Simulation summary

Crystal; Symmetry; Functional; Result
BaAg₂AuIn intermetallic; Imm2, no. 44; r²SCAN; "average net Bader charge per Ba atom 1.32 e; average net Bader charge per Ag atom -0.33 e; average net Bader charge per Au atom -0.94 e; average net Bader charge per In atom 0.27 e"
CrPt₆Al intermetallic; P4/mmm, no. 123; r²SCAN; N(E_F) 1.08 per eV per atom
Rb₂PuSi₃O₉; P6₃/m, no. 176; HSE06; calculated band gap 3.5 eV
PdCu₆Ga intermetallic; P6̄m2, no. 187; r²SCAN; E_form -0.1 eV/atom
manganese nickel germanide (Mn₂Ni₃Ge); R3̄m, no. 166; r²SCAN; "volume-normalized absorption cross section of a small nanosphere in water (400–700 nm) 15 μm²/μm³; volume-normalized absorption cross section of a small nanosphere in water (700–1350 nm) 4.4 μm²/μm³"
BaZn₂(BO₃)₂; P1̄, no. 2; r²SCAN; "oxygen 2p occupation number per atom 5.2; band center ε_2p − E_VBM of occupied O states -2.87 eV"
La3GaO6; Cmc21; r²SCAN; "mean atoms-in-molecules (AIM) basin volume for La 18.8 Å³; mean atoms-in-molecules (AIM) basin volume for Ga 9.7 Å³; mean atoms-in-molecules (AIM) basin volume for O 15.3 Å³"
zirconium chromium silicide (ZrCrSi); P4/nmm, no. 129; r²SCAN; "size of the Cr NMR quadrupolar coupling C_Q 1.69 MHz; highest-frequency Cr NQR line 0.847 MHz; electric field gradient V_zz at Si 0.19 ×10²¹ V/m²; asymmetry parameter η of the Si EFG tensor 0.00"
cesium ytterbium chloride (Cs₂YbCl₄); I4/mmm, no. 139; r²SCAN+rVV10; "mean atoms-in-molecules (AIM) basin volume for Cs 39.3 Å³; mean atoms-in-molecules (AIM) basin volume for Yb 15.5 Å³; mean atoms-in-molecules (AIM) basin volume for Cl 34.6 Å³"
copper magnesium oxide (Cu₂MgO₄); Cmcm, no. 63; r²SCAN; average electron effective mass 1.30 m_e
Bi₃PoCl₇; P3m1, no. 156; r²SCAN+rVV10; "energy above the convex hull 50 meV per atom; cohesive energy E_c 2.78 eV/atom; density ρ 4.96 g cm⁻³; formation energy with SOC -0.930 eV/atom"
lithium calcium protactinium selenide (Li₃Ca₂PaSe₆); C2/m, no. 12; r²SCAN; E_form -1.8 eV/atom
lithium thallium silver selenide (LiTl₂AgSe₄); I4̄, no. 82; r²SCAN+rVV10; "average net Bader charge per Li atom 0.88 e; average net Bader charge per Tl atom 0.76 e; average net Bader charge per Ag atom 0.32 e; average net Bader charge per Se atom -0.68 e"
MgNb2Se4; C2/m; r²SCAN; "average net Bader charge per Mg atom 1.68 e; average net Bader charge per Nb atom 1.35 e; average net Bader charge per Se atom -1.09 e"
hafnium niobium germanide (Hf₂NbGe₆); C222, no. 21; r²SCAN; "ε″ (interband, 3 eV) 21; ε″ (interband, 5 eV) 15"
Sr₂Pd₃Sn intermetallic; R3̄m, no. 166; r²SCAN; E_form -0.7 eV/atom
sodium indium uranium selenide (Na₃InU₃Se₈); R3̄m, no. 166; r²SCAN+rVV10; N(E_F) 0.26 per eV per atom
rubidium thallium oxide (Rb₃Tl₂O₄); C2/c, no. 15; r²SCAN; N(E_F) 0.19 per eV per atom
lanthanum gadolinium nitride (La₃GdN₄); P1, no. 1; r²SCAN; paramagnetic Curie–Weiss temperature 6.8 K
strontium lead germanide (Sr₂PbGe₂); Cmmm, no. 65; r²SCAN; "lead 6s occupation number per atom 1.8; centroid of the occupied Pb 6s PDOS (E_F = 0) -8.35 eV; lead 6p occupation number per atom 3.1; centroid of the occupied Pb 6p PDOS (E_F = 0) -1.67 eV; germanium 4s occupation number per atom 1.5; centroid of the occupied Ge 4s PDOS (E_F = 0) -8.48 eV"
MgCuAu₁₄ intermetallic; P4/mmm, no. 123; r²SCAN; "L* value 83; CIELAB red-green coordinate a* 12; b* value 20; C* value in CIELAB color space 23"
La₂Ge₂Si; C2/m, no. 12; r²SCAN; "real part of the relative permittivity at 633 nm 0.95; imaginary dielectric function ε_2(633 nm) 19"
TlSbF₆; R3̄m, no. 166; r²SCAN; "rigidity modulus 7.6 GPa; E-modulus 20.3 GPa; ν 0.34; density ρ 5.46 g cm⁻³; bulk modulus B 21.0 GPa; elastic anisotropy (universal index) 1.8"
strontium calcium yttrium telluride (Sr₄CaY₃Te₈); R3̄m, no. 166; r²SCAN+rVV10; "electric field gradient V_zz at Ca 0.05 ×10²¹ V/m²; asymmetry parameter η of the Ca EFG tensor 0.00; size of the Ca NMR quadrupolar coupling C_Q 0.047 MHz; highest-frequency Ca NQR line 0.010 MHz; electric field gradient V_zz at Y 0.32 ×10²¹ V/m²; asymmetry parameter η of the Y EFG tensor 0.48"